Calculated properties

Formula & Case & Method & Remark & Hf 4f7/2 core-electron binding energy (CEBE) from the adsorbate-free substrate's vacuum level on a scale anchored to one measured line [eV] \\
\hline
clean monoclinic HfO$_2$($\bar{1}$11) surface & surface Hf atom (bonded to 6 O, and to C of the adsorbate; 1.4 Å below the adsorbate-free surface's top heavy atom) beside intact adsorbed acetylacetone (enol), coverage 0.76 per nm² & r2SCAN ΔSCF on r2SCAN+rVV10 geometries & its lab check passed, but had no case like this; its calibration, in a metal, may not carry over; at best metastable, as a reacted form is lower; less sure for a transition metal in a compound & 21.58 \\